Calculated properties

Compound & System & Functional & Remark & Shortest bond length Co-Co [Å] & Longest bond length Co-Co [Å] & Bond length Co-F (to the adsorbate) [Å] \\
\hline
bare Co(0001) & surface Co atom (bonded to 9 Co, and to F of the adsorbate; 0.1 Å above the adsorbate-free surface's top heavy atom; one of 3 alike) beside reacted CF2 (split into CF (on Co) and F (on Co)), coverage 1.19 per nm² & r2SCAN+rVV10 & other products may be lower & 2.41 & 2.55 & 2.01 \\